First-principles data

C2PSnTa4 in #187 by MACE-MPA-0 (machine-learned potential) -> enthalpy of formation -0.58 eV/atom
Ca3Cl3P in #65 by HSE06 -> enthalpy of formation -2.17 eV/atom